We ran DD-r²SCAN on a substitutional titanium impurity at the hafnium site adjacent to the oxygen vacancy in monoclinic HfO2 (ground-state structure at each charge state q) (remark: the supercell may bias an open shell's anisotropy; not checked against measurements) and found that its rate of change of the formation energy with equibiaxial tensile strain in (001), charge +1, Fermi level at the top of the valence band is 77 meV/% and its strain sensitivity of the charged-state formation energy at the VBM, q = +1, uniaxial tensile stress along [100], signed per unit tensile strain is 36 meV/%.
When a substitutional aluminum impurity at the zirconium site adjacent to a substitutional tantalum impurity at the zirconium site in baddeleyite (ZrO2) (ground-state structure at each charge state q) is calculated with DD-r²SCAN (remark: the supercell may bias an open shell's anisotropy; not checked against measurements), the rate of change of the formation energy with equibiaxial tensile strain in (001), charge -1, Fermi level at the top of the valence band is 241 meV/% and the strain sensitivity of the charged-state formation energy at the VBM, q = -1, uniaxial tensile stress along [100], signed per unit tensile strain is -8 meV/%.
When a substitutional germanium impurity at the gallium site adjacent to a substitutional zinc impurity at the gallium site in beta-Ga2O3 (ground-state structure at each charge state q) is calculated with DD-r²SCAN (remark: the supercell may bias an open shell's anisotropy; not checked against measurements), the rate of change of the formation energy with equibiaxial tensile strain in (001), charge +1, Fermi level at the top of the valence band is -71 meV/% and the strain sensitivity of the charged-state formation energy at the VBM, q = +1, uniaxial tensile stress along [100], signed per unit tensile strain is -40 meV/%.
When a substitutional phosphorus impurity at the silicon site adjacent to a substitutional titanium impurity at the hafnium site in zircon-type HfSiO4 (ground-state structure at each charge state q) is calculated with HSE06 (remark: the supercell may bias an open shell's anisotropy; not checked against measurements), the rate of change of the formation energy with equibiaxial tensile strain in (001), charge -1, Fermi level at the top of the valence band is -77 meV/%, the rate of change of the formation energy with uniaxial-stress tensile strain along [100], q = -1, Fermi energy at the valence band edge, lowest value over orientations is -44 meV/% and the max ∂E_form/∂ε for [100] uniaxial stress, tension positive, maximum taken over orientations, charge state q = -1, ε_F = VBM is -29 meV/%.
When a substitutional carbon impurity at the aluminum site adjacent to a substitutional magnesium impurity at the aluminum site in α-Al2O3 (ground-state structure at each charge state q) is calculated with r²SCAN (remark: the supercell may bias an open shell's anisotropy; not checked against measurements), the rate of change of the formation energy with equibiaxial tensile strain in (001), charge -1, Fermi level at the top of the valence band is -44 meV/%, the rate of change of the formation energy with uniaxial-stress tensile strain along [100], q = -1, Fermi energy at the valence band edge, lowest value over orientations is -24 meV/% and the max ∂E_form/∂ε for [100] uniaxial stress, tension positive, maximum taken over orientations, charge state q = -1, ε_F = VBM is -1 meV/%.